TaCrMn<sub>4</sub> (F-43m, #216)
functional: r2SCAN
perceptual lightness L*: 80
CIELAB red-green coordinate a*: 0.00
b* (CIELAB color): 1
CIELAB chroma: 1

NaAuNpTe<sub>3</sub> (Cmcm, #63)
functional: r2SCAN+rVV10
VB1–VB2 splitting in the spin channel of the VBM: 0.02 eV

MnAu<sub>4</sub>Zn (C2/m, #12)
functional: r2SCAN
Mn 3d PDOS per atom integrated over occupied states: 5.5
DOS-weighted average of E − E<sub>F</sub> over occupied Mn 3d states: -3.35 eV
Au 5d PDOS per atom integrated over occupied states: 9.8
DOS-weighted average of E − E<sub>F</sub> over occupied Au 5d states: -4.70 eV
Zn 3d PDOS per atom integrated over occupied states: 10
DOS-weighted average of E − E<sub>F</sub> over occupied Zn 3d states: -7.65 eV

SrLaSn (P6<sub>3</sub>/mmc, #194)
functional: r2SCAN
Drude plasma energy ħΩ_p: 3.27 eV
Fermi velocity v<sub>F</sub> (rms): 4.23 ×10⁵ m/s
ρ·λ: 20.3 ×10⁻¹⁶ Ω m²
plasma frequency along the direction where it is lowest: 2.66 eV
maximum plasma frequency: 4.24 eV
ρλ product along the best axis: 11.9 ×10⁻¹⁶ Ω m²

C<sub>4</sub>H<sub>13</sub>N<sub>3</sub>NiO<sub>6</sub>V<sub>2</sub> (P-1, #2)
functional: r2SCAN+rVV10
shear modulus of elasticity: 10.2 GPa
Young's modulus (Y): 25.9 GPa
Poisson's ratio: 0.27
ρ: 2.20 g/cm³
bulk modulus: 17.8 GPa
universal anisotropy index A^U: 1.6

LiTl<sub>2</sub>PS<sub>4</sub> (Fddd, #70)
functional: r2SCAN+rVV10
principal component of the electric field gradient at the lithium site: -0.011 ×10²¹ V/m²
EFG asymmetry parameter η at the Li site: 0.26
magnitude of e²qQ/h at the Li site: 0.010 MHz
highest zero-field quadrupole resonance frequency of the Li nuclei: 0.005 MHz
principal component of the electric field gradient at the thallium site: 13.9 ×10²¹ V/m²
EFG asymmetry parameter η at the Tl site: 0.28

LaFe<sub>4</sub>Sn<sub>6</sub> (I-42m, #121)
functional: r2SCAN
DOS at E<sub>F</sub>: 0.40 per eV per atom

Mg2Ir5ZnB2 (P4/mbm, #127)
functional: r2SCAN
unscreened plasma energy of the conduction electrons: 5.39 eV
smallest principal Drude plasma energy ħω_p: 4.09 eV
localised surface plasmon Q factor (−ε<sub>1</sub>/ε<sub>2</sub>) for 633 nm light: 0.10
percentage of solar radiation absorbed by an opaque slab: 42 %
fraction of daylight transmitted by a 10-nm-thick film: 37 %
mean imaginary part of the interband dielectric function from 800 to 2500 nm: 23